[DFT (r2SCAN)] Mo4NbTi (space group Cmmm): permittivity at 633 nm (ε1) = -0.06, permittivity at 633 nm (ε2) = 28
[r2SCAN+rVV10] Tl4As (space group P4/nbm): states at the Fermi level = 0.35 per eV per atom
[DFT (r2SCAN)] Ni3N (space group P6322): reflectance (450 nm) = 48 %, reflectance (550 nm) = 53 %, reflectance (633 nm) = 56 %, reflectance (650 nm) = 57 %
[DFT (r2SCAN)] PdNaPS4 (space group I4/mcm): field gradient Vzz (S) = 15.2 ×10²¹ V/m², field gradient's asymmetry (S) = 0.90, quadrupole coupling size (S) = 25.6 MHz, highest NQR line (S) = 14.4 MHz
[DFT (r2SCAN)] Hf3ScC2Se2 (space group P3m1): colour CIELAB (L*) = 69, colour CIELAB (a*) = 4, colour CIELAB (b*) = 5, colour CIELAB (C*) = 6
[DFT (r2SCAN)] Sm-type Li: electrons outside the atoms per formula unit = 0.83
[DFT (r2SCAN)] CoEuGe3 (space group I4mm): mean Bader basin volume (Eu) = 18.5 Å³, mean Bader basin volume (Co) = 14.3 Å³, mean Bader basin volume (Ge) = 19.2 Å³
[DFT (r2SCAN)] Rh2MoW (space group Pmm2): elastic constant (C11) = 564 GPa, elastic constant (C12) = 172 GPa, elastic constant (C13) = 161 GPa, elastic constant (C22) = 559 GPa, elastic constant (C23) = 202 GPa, elastic constant (C33) = 511 GPa
[r2SCAN+rVV10] ThSe3 (space group P21/m): shear modulus = 16.7 GPa, Young's modulus = 42.6 GPa, Poisson ratio = 0.28, density = 6.70 g/cm³, hydrostatic bulk modulus = 28.6 GPa, universal anisotropy index = 1.4; vs experiment: density 6.69 g/cm³ (ZrSe3 type, directly measured, not X-ray)
[DFT (r2SCAN)] CrNi14Al (space group P4/mmm): site moments (Cr) = -2.57 μB, site moments (Al) = -0.03 μB
[DFT (r2SCAN)] heazlewoodite-type Ni3Se2: permittivity at 633 nm (ε1) = -8.5, permittivity at 633 nm (ε2) = 16
[r2SCAN+rVV10] AuYSb (space group P3m1): interband ε2 (3 eV) = 13, interband ε2 (5 eV) = 8.7